DFT results

| Compound | Symmetry | System | Theory | Remark | Result |
|---|---|---|---|---|---|
| Al2Ga3InN6 | P31m, no. 157 | (10-10) face, 9.6 Å slab | MVS | - | EA 3.64 eV |
| La6Te3SeS2 | C2/m, no. 12 | (010) face, 19.3 Å slab | vdW-DF | - | electronic density of states near the Fermi level (within about 0.2 eV) 0.638 states/eV per atom |
| Au2YbSi2 | - | (100) slab, about 11 Å thick, with nickel in place of the outermost gold | HSE06 | - | electron work function 4.02 eV |
| Mg4PtSi2 | R-3m | Ag substituting for Pt, 1 in 4 | r2SCAN | - | unit-cell edge length a 4.407 Å; lattice constant c 25.34 Å; ⟨dNN⟩ (dopant site, 2-fold coordination) 2.422 Å; relative change in mean atomic volume 0.782 % |
| MnSe | P6_3/mmc, no. 194 | (11-20) face, 7.5 Å slab | PBEsol | not the ground state | net spin moment 2.00 μB/atom |
| ordered GaSe0.5S0.5 | - | neutral Se on the Ga site (Se_Ga) (next to 1 Ga, 1 S and 2 Se) in a sheet, 32-atom supercell | PBEsol+D3 | doubtful | EA 5.01 eV |
| ordered CdS0.625Se0.125Te0.25 | Pmm2, no. 25 | - | SevenNet-0 (machine-learned potential) | - | formation energy -0.59 eV atom⁻¹ |
| Ga5AlTi9 | Cm, no. 8 | - | N12 | doubtful: it includes the strain energy of another functional's geometry | excess enthalpy over a mechanical mixture of R-3m Ti3Al2 and R-3m Ti3Ga2 2.148 meV atom⁻¹ |
| NbTaHf | I4mm, no. 107 | (100) face, 5.0 Å slab | r2SCAN | doubtful | electronic density of states near the Fermi level (within about 0.2 eV) 0.974 states/eV per atom |
| ordered CdS0.75Se0.125Te0.125 | R3m, no. 160 | neutral Te self-interstitial (Te_i), 48-atom supercell | HSE06 | - | calculated largest Eg near the Fermi energy 0.920 eV; calculated HOMO-LUMO gap 0.920 eV |
| Y2Se3 | C2/c, no. 15 | - | SevenNet-0+D3(BJ) (machine-learned potential) | - | mean atomic volume 27.8 A^3/atom |
| Cu4Au8Ba | C2/m, no. 12 | - | AM05 | - | electronic density of states near the Fermi level (within about 0.4 eV) 0.248 states/eV per atom |
| MgSiO3 post-perovskite | Cmcm | Cr substituting for Si, 8.33% Cr | r2SCAN-L | - | calculated HOMO-LUMO gap 0.666 eV |
| PtTe5 | Cmmm | (100) surface, 4.1 Å film | r2SCAN+SOC | doubtful | electron work function 5.00 eV |
| SnZr2 | Pnma, no. 62 | (100) face, 8.9 Å slab | HISS | - | electronic density of states near the Fermi level (within about 0.2 eV) 0.792 states/eV per atom |
| Ba2InGa3O8 | R-3m | - | PBEsol | - | average electron effective mass 0.28 mₑ |